PBEsol predicts that silicon carbide [No. 216] (in tension along [210], other stresses relaxed) has a true stress at 15% tensile strain of 47.3 GPa, a true stress at 17.5% tensile strain of 51.2 GPa, a true stress at 20% tensile strain of 54.2 GPa, a true stress at 22.5% tensile strain of 55.6 GPa, a true stress at 25% tensile strain of 56.8 GPa and a true stress at 27.5% tensile strain of 57.4 GPa. PBEsol ΔSCF on r2SCAN+rVV10 geometries gives an N atom (in H3N2; bonded to 2 H and N, and to W of the surface) of the adsorbed product of the step N2H4 → NHNH2* + H* (N2H4 dissociates at a bond to H) on 0.5 ML O(3-fold hollow)/W(110)-(2×1) (coverage 0.88 per nm²) (remark: not checked against measurements; the product may have lower forms) a N 1s binding energy shift with respect to N bound to 2 H and another N in gaseous N2H4 (adsorbate-free surface's work function added) of -0.02 eV. PBEsol on HSE06 geometries gives the La(Zr)-Ta(Zr) associate in m-zirconia (charge +1, spin 1/2, about C1 symmetry, nucleus: Zr with 7 O at 2.01 to 2.38 Å, 2.22 Å from the atom with the most spin) (remark: a lower, rearranged state exists) a site spin magnetisation (Voronoi-cell integration) of 0.001 electrons. HSE06 predicts that a Ga vacancy near the interface of SiO2 on the polar faces of GaN (5.9 Å into the GaN from interface 1, the Ga face, (0001), of GaN against SiO2, at a site bonded to 4 N) (remark: one site in one model; the defect moves or rebonds away from this site; a broken-symmetry spin state; this method missed its lab check) has an effective correlation energy U_eff at charge state +1 of -0.27 eV. ωB97M-V/C-PCM//B3LYP-D4 gives HBr attack on a Ga(OH)2(H2O)-SbH2 cluster representing GaSb with Ga–Sb bond rupture in aqueous medium (3 further explicit waters, etchant at 1 mol/L, its parts already together, a path on which the metal first binds the new group) (remark: this method missed its lab check; the change with temperature is unreliable; the metal has fewer neighbors than in many solids, so may react far more easily than its film; the metal may hold too few waters; ωB97M-V's barriers on metals are below measured ones) a log10 of the Eyring rate constant per bond (s⁻¹) at 80 °C and 1 M preassociated etchant of -5.0. r2SCAN gives the In(Ga)-F(i) associate in wurtzite gallium nitride [No. 186] (charge -1, Cs symmetry, local vibrational mode: the highest of 7 found about its light atoms, mostly of atoms other than the defect's F) (remark: further local modes may be missing) an isotopic shift in harmonic frequency on replacing ¹⁴N with ¹⁵N at a site 2.32 Å from the defect's F of -24.1 1/cm. r2SCAN gives an O atom (bonded to 3 In; to 4 In without the defect; 1.56 Å from the defect) at interstitial H (charge +1; as a hydroxyl; nearest metals Zn at 2.4 Å, Ga at 2.5 Å, In at 2.6 Å, In at 2.8 Å and In at 2.9 Å) in In-Ga-Zn oxide (amorphous, 4:1:1 metal atomic ratio) (remark: such values missed their lab check; a learned potential made the glass) a nuclear quadrupole coupling constant C_Q of ¹⁷O of 2.70 MHz and an electric field gradient asymmetry parameter of 0.42. PBEsol gives polar orthorhombic (Pca21) ZrO2 with Zn on 3.12% of the cation sites and compensating vacancies on 1.56% of the O sites ((001) film at +2% biaxial strain, one quasi-random Zr31ZnO63 cell, lowest unconstrained path found for polarization reversal in 32 formula units) (remark: not checked against measurements; the path passes a structure below both polar states) a polarisation switching barrier of 10.7 meV per formula unit. rev-vdW-DF2 predicts that F adatom on Pt(111) has a minimum adsorbate–surface F–Pt distance of 1.97 Å. HSE06 on r2SCAN geometries predicts that an O atom (bonded to 1 Ga and 3 Zn; 3.75 Å from the defect) at an O vacancy (charge 0; the missing O was bonded to 1 Ga and 3 Zn; nearest metals Zn at 1.4 Å, Zn at 1.8 Å, Zn at 2.1 Å, Ga at 2.2 Å and Ga at 3.5 Å) in a-GaZnO (Ga:Zn = 1:1) (remark: such values missed their lab check; a learned potential made the glass) has a nuclear quadrupole coupling constant C_Q of ¹⁷O of -3.32 MHz. r2SCAN+rVV10 gives a shorted capacitor of polar (Pca21) Hf0.5Zr0.5O2 (111) between Ru(0001) electrodes (6 cation planes thick, ordered alloy, hcp Ru strained to fit the film, abrupt single-domain model, polarization counted from cubic fluorite, with Zr in place of all the outermost cations at its top interface, polarized toward the top interface, planes counted from the interface that the polarization points away from) (remark: not checked against measurements) a layer-resolved density of states at E_F for cation layer 1 of 0.091 per eV per cation, a layer-resolved density of states at E_F for cation layer 2 of 0.0053 per eV per cation, a layer-resolved density of states at E_F for cation layer 3 of 0.00026 per eV per cation, a layer-resolved density of states at E_F for cation layer 4 of 0.00034 per eV per cation, a layer-resolved density of states at E_F for cation layer 5 of 0.0061 per eV per cation and a layer-resolved density of states at E_F for cation layer 6 of 0.11 per eV per cation. HISS predicts that As on Si's site with added H near the interface of SiO2 on Si0.75Ge0.25(001) strained to Si (3.5 Å into the Si0.75Ge0.25 from interface 1) (remark: one site in one model; the passivant doesn't stay bonded at the defect; its depth differs with its charge; the same calculation in HSE06 missed its lab check) has a +1/0 trap level above the Si0.75Ge0.25 valence band edge of 0.17 eV. r2SCAN+rVV10 on rescaled rev-vdW-DF2 geometries predicts that Rh in place of one Ru atom 4.4 Å below the Ru(10-11) surface (remark: the same calculation in rev-vdW-DF2 missed its lab check on pure metals) has a substitution energy of Rh for Ru relative to bulk Rh and bulk Ru of -0.02 eV. harmonic transition-state theory on r2SCAN+rVV10//rev-vdW-DF2 predicts that the reaction CH3OH* → CH3* + OH* on Ir(111) precovered with 1.9 (MeCp) per nm² (1.61 nm² cell) (remark: the same calculation in rev-vdW-DF2 missed its lab check on clean surfaces' barriers) has a log10 of the forward rate constant in s⁻¹ at 200 °C of -8.2, a log10 of the forward rate constant in s⁻¹ at 300 °C of -4.7, a log10 of the forward rate constant in s⁻¹ at 400 °C of -2.3, a base-10 logarithm of the per-site reverse rate constant in s⁻¹ at 300 °C and unit coverages of -8.4 and a common logarithm of the reaction probability per surface collision from the gas phase at 300 °C, layer blocking not included of -14.8. r2SCAN+rVV10 gives single Ca atom on suspended single-layer GaS with one V_S in the top face (where it lands from above, in a periodic sheet of 63 atoms) an absolute HOMO level on the vacuum scale, atom side of -4.47 eV and a lowest unoccupied level relative to vacuum on the atom side of -3.00 eV. LDA + Kubo-Greenwood on PBEsol geometries predicts that a random distribution of Ta on the Zr sublattice of zirconium nitride [No. 225] (2.9 per 100 lattice sites, or 6% of the Zr sites, atoms at rest, averaged over directions) (remark: spin-orbit coupling, which is left out, could raise it) has a residual (zero-temperature) resistivity of 2.5 μΩ-cm and a ratio of residual resistivity ρ_0 to defect content of 0.87 μΩ cm per % of sites. ωB97M-V/C-PCM//B3LYP-D4 predicts that the aqueous cleavage of the Sc-N bond of Sc(OH)2(H2O)-NHSc(OH)2(H2O) (a cluster model of ScN) by acid hydrolysis with H3O⁺ (3 further explicit waters, etchant at 1 mol/L, hydrolysis) (remark: this method missed its lab check; the metal has fewer neighbors than in many solids, so may react far more easily than its film; the metal may hold too few waters; ωB97M-V's barriers on metals are below measured ones; forms with a further bridge, which can be much lower, were left out) has a largest free energy barrier at 25 °C measured from the reactants or any preceding minimum of 53.1 kJ mol⁻¹ and a log10 of the per-bond transition state theory rate in s⁻¹ at 25 °C in 1 M etchant of 3.5. ωB97M-V/SMD//B3LYP-D4 with 12 explicit outer waters gives the aqueous deprotonation reaction [Mn(C2H7O7P2)(H2O)4]⁺ → [Mn(C2H6O7P2)(H2O)4] + H⁺ (ligand, in any protonation state: 1-hydroxyethane-1,1-diphosphonate) (remark: this method missed its lab check; the method's mean absolute error on like measurements is 1.6 log units; a species often fell apart among outer waters) a negative base-10 logarithm of the acid dissociation constant at 25 °C of 0.2 and a ΔG°_rxn(25 °C) of 0.9 kJ mol⁻¹. transition-state theory on RPBE//r2SCAN+rVV10 gives the reaction O-Mn(EtCp)* + H2S → O-Mn(SH)* + EtCpH (co-reactant's ligand exchange; following O-H* + Mn(EtCp)2 → O-Mn(EtCp)* + EtCpH; the grafted Mn is bonded to one O and one OH of the surface) on silanol-terminated SiO2(101) in the α-cristobalite structure, α_OH = 4.9 OH/nm² (single silanols only) (1.63 nm² cell) (remark: r2SCAN+rVV10 missed its lab check on barriers) a log10 of the number of barrier crossings per second per free site from the gas at 1 Torr, 100 °C of -2.0, a log10 of the number of barrier crossings per second per free site from the gas at 1 Torr, 200 °C of -1.1, a log10 of the number of barrier crossings per second per free site from the gas at 1 Torr, 300 °C of -0.5 and a log10 of the number of barrier crossings per second per free site from the gas at 1 Torr, 400 °C of -0.1. TASK gives a C vacancy with added H near the interface of nitrided SiO2 on the polar faces of 4H-SiC (3.8 Å into the 4H-SiC from interface 1, the Si face, (0001), of 4H-SiC against nitrided SiO2) (remark: one site in one model; the same calculation in HSE06 missed its lab check) an ε(+3/+1) − E_VBM, 4H-SiC of 0.36 eV and an ε(+1/0) − E_VBM, 4H-SiC of 1.68 eV. r2SCAN gives an isolated [2-1-10] wire in vacuum, 1.03 nm in diameter, of titanium [No. 194] (14 atoms per repeat) (remark: not checked against measurements; magnetic here, unlike the bulk, perhaps spuriously) an E − E_bulk per atom at 0 K of 0.887 eV per atom and an excess energy normalized by the nominal surface area at 0 K of 2.11 J m⁻². harmonic transition-state theory on rev-vdW-DF2 gives SiH3N(CH3)2* dissociation into SiH2N(CH3)2* and H* on Si-terminated NiSi2(111) with 8.7 preadsorbed Cl atoms per nm² (1.15 nm² cell) (remark: this method missed its lab check on clean surfaces' barriers; the surface itself rearranges; the layer rearranges into a higher form than its reference, and a lower one may exist; may be too fast, as any rise to the separated fragments isn't counted) a log10 of the forward rate constant in s⁻¹ at 200 °C of -2.5, a log10 of the forward rate constant in s⁻¹ at 300 °C of -0.1, a log10 of the forward rate constant in s⁻¹ at 400 °C of 1.6 and a common logarithm of the reaction probability per surface collision from the gas phase at 300 °C, layer blocking not included of -13.2. r2SCAN gives the recoil ejection of Hf from the surface of OH-covered a-HfO2 (6.7 per nm²) (kick along the outward normal to the Hf atom, which has 7 Hf-O bonds to the surface and lies 4.27 Å below the highest atom, 1.19 nm² cell at 0 K) (remark: not checked against measurements; a learned potential made the glass) a single-point removal energy of neutral Hf with no geometry optimization of 24.61 eV. LAK with a full core hole on r2SCAN geometries gives an O atom (neighbours Ga at 1.82 Å (which has 4 O), Zn at 2.04 Å (5 O), In at 2.11 Å (6 O)) in In-Ga-Zn oxide (amorphous, 1:3:2 metal atomic ratio) (defect-free, quenched sample 5, 1 eV broadening, energy scale calibrated to ZnO's measured peak) (remark: not checked against measurements; a learned potential made the glass) a X-ray absorption cross-section σ at O K-edge peak 1 of 4 of 0.89 Mb, a peak absorption cross section at the oxygen K edge (2nd peak out of 4) of 0.93 Mb, an O K-edge XANES peak cross-section (peak 3 of 4) of 0.43 Mb and a σ_abs at the 4th of 4 O K-edge maxima of 0.45 Mb. rev-vdW-DF2 on r2SCAN+rVV10 geometries predicts that the reaction Si-CH3 + HBr → Si-Br + CH4 of one molecule with one Si-CH3 bond in organosilica glass (SiCOH) with equimolar CH3 and Si (model composition Si22C22O33H66) (at one 1.85 Å bond picked for a low product, with the attacked Si bonded to 2 O and 2 C, and the leaving C to 3 H and 1 Si at angles of 111°, 111° and 112° to the bond) (remark: barely checked against measurements; the glass is a bond-switching model; probably about 0.2 eV too low, to judge by coupled cluster on molecules) has a reaction barrier measured from the free molecule and the empty glass of 1.10 eV and a reaction barrier measured from the molecule's most stable state beside the bond of 1.40 eV. LDA on r2SCAN+rVV10 geometries predicts that a wurtzite-phase Al0.67Sc0.33N(0001) layer between two molybdenum (110) contacts held at the same potential (8 cation planes thick, ordered alloy with zigzag chains of the rarer cation, bcc Mo strained to fit the film, abrupt single-domain model, with Al in place of the metal of the electrode's first plane at its top interface, polarized toward the top interface) (remark: not checked against measurements; an electrode reconstructed) has an E_z in the film (+z along the out-of-plane polarization) of 1.4 MV/cm. r2SCAN+rVV10 gives the etch step (*C)3CH + CF3(g) → (*C)3C• + CHF3(g) (CF3• taking H) on fully H-terminated diamond(111) (1 ML, one H per top-layer C) (0.88 nm² cell) a C-H distance at the transition state (a bond that the reaction forms) of 1.48 Å, a scissile C–H bond length in the transition structure of 1.29 Å and a lower limit on the imaginary-mode frequency ν_i at the saddle point of 1229 1/cm. r2SCAN on HSE06 geometries predicts that W on Hf's site next to a vacancy of Hf in HfZrO4 [Pc] (polar orthorhombic phase, Hf and Zr in alternate (001) planes, charge -3, spin 1/2, about C1 symmetry, nucleus: Hf with 7 O at 2.07 to 2.21 Å, 3.75 Å from the atom with the most spin) (remark: hardly checked against measurements for such a metal; the isotropic part lacks core polarization) has a Hf-177 isotropic HFCC of 2.62 MHz and a ¹⁷⁷Hf anisotropic hyperfine parameter b (A∥ = a + 2b) of 0.27 MHz. rev-vdW-DF2 with HSE06 band edges gives the Al(i) defect in rock salt lead selenide (with the pure elements as reservoirs) (remark: a lower state may be missing; not checked against measurements) a ΔH_f (E_F = E_VBM + E_g/2) of 0.32 eV and a q minimizing the formation energy E_f(q) at E_F = E_g/2 above the VBM of 3 e. r2SCAN+rVV10 predicts that the reaction P-O + CH3OH → P-OCH3 + H-O of one molecule with one P-O bond in phosphosilicate glass (PSG) with P:Si = 1:8 (Si32P4O74 model) (at one 1.59 Å bond picked for a low transition state, with the attacked P bonded to 4 O, and the leaving O to 1 P and 1 Si at an angle of 136° to the bond) (remark: this method missed its lab check on reaction energies; the glass is a bond-switching model) has a change in Gibbs free energy on reaction at 1 bar per gaseous species and 25 °C of -0.23 eV, a change in Gibbs free energy on reaction at 1 bar per gaseous species and 400 °C of 0.45 eV and a change in Gibbs free energy on reaction at 1 bar per gaseous species and 900 °C of 1.30 eV. PBEsol gives an individual Cl atom on the (110) surface of Al (remark: the same calculation in r2SCAN+rVV10 missed its lab check on barriers) a lowest hopping diffusion barrier of 0.085 eV and a second-lowest directional hopping barrier for surface diffusion of 0.270 eV. DD-RSH-CAM predicts that the Pd(Sb) defect in stibnite antimony trisulfide (on the 4c site with 5 S neighbours at a mean 2.70 Å) has a full width at half maximum of the emission band at 300 K for electron capture at charge 0 of 0.46 eV.